Within DFT (r2SCAN), orthorhombic Mg₄Pt (space group Pbam) is found to have a shortest Mg–Pt distance of 2.65 Å.